First-principles data

When Hf2ZrN (space group Cmmm) is calculated with vdW-DF, the mean atomic volume is 18.2 A^3/atom.